DFT results

C4H8Cl2CoO2 in C2/c, #15 | r2SCAN+rVV10 and HSE06 | high-frequency dielectric constant ε_∞: 2.66 | ionic contribution to the dielectric constant: 1.37 | optical refractive index: 1.63 | birefringence magnitude: 0.061 | sub-bandgap reflectance: 0.057 | high-frequency polarizability α_∞: 14.8 Å³ per formula unit
potassium chlorate (KClO3) in Pnma, #62 | DFT (r2SCAN) | high-frequency dielectric constant ε_∞: 2.24 | ionic contribution to the dielectric constant: 2.32 | optical refractive index: 1.50 | birefringence magnitude: 0.077 | sub-bandgap reflectance: 0.039 | high-frequency polarizability α_∞: 5.93 Å³ per formula unit; vs observed: KClO3 (P21/m): size of the birefringence 0.115 (at 589 nm); KClO3 (monoclinic, P21/m): refractive index 1.409 (at 589 nm, lower of two listed indices)
Rb4CdV5O15Cl in P4, #75 | hybrid DFT (HSE06) | high-frequency dielectric constant ε_∞: 3.12 | optical refractive index: 1.77 | birefringence magnitude: 0.175 | sub-bandgap reflectance: 0.077 | high-frequency polarizability α_∞: 46.1 Å³ per formula unit
LaAlMoO6 in P312, #149 | DFT (r2SCAN) | high-frequency dielectric constant ε_∞: 4.51 | ionic contribution to the dielectric constant: 38.7 | optical refractive index: 2.12 | birefringence magnitude: 0.058 | sub-bandgap reflectance: 0.129 | high-frequency polarizability α_∞: 14.7 Å³ per formula unit
MnGaF5 in C2/c | hybrid DFT (HSE06) | high-frequency dielectric constant ε_∞: 2.17 | optical refractive index: 1.47 | birefringence magnitude: 0.012 | sub-bandgap reflectance: 0.036 | high-frequency polarizability α_∞: 5.97 Å³ per formula unit
HfAuIn in F-43m, #216 | hybrid DFT (HSE06) | high-frequency dielectric constant ε_∞: 17.9 | optical refractive index: 4.24 | birefringence magnitude: 0.000 | sub-bandgap reflectance: 0.382 | high-frequency polarizability α_∞: 13.5 Å³ per formula unit
potassium hypomanganate (K3MnO4) in I-42m, #121 | r2SCAN+U and HSE06 | high-frequency dielectric constant ε_∞: 2.65 | optical refractive index: 1.63 | birefringence magnitude: 0.013 | sub-bandgap reflectance: 0.057 | high-frequency polarizability α_∞: 12.4 Å³ per formula unit | wavenumber of the highest-lying longitudinal polar phonon: 825 cm⁻¹
Nb3O7F in Cm, #8 | DFT (r2SCAN) | high-frequency dielectric constant ε_∞: 5.02 | ionic contribution to the dielectric constant: 18.8 | optical refractive index: 2.24 | birefringence magnitude: 0.139 | sub-bandgap reflectance: 0.147 | high-frequency polarizability α_∞: 18.4 Å³ per formula unit